Bi diffusion along the Σ3 (111)[1-10] symmetric tilt grain boundary in fcc Cu
functional: PBEsol
remark: the same calculation in r2SCAN missed its lab check
migration energy of the Bi–vacancy pair on Cu sites along [1-10]: 0.89 eV
migration energy of the Bi–vacancy pair on Cu sites along [11-2]: 0.89 eV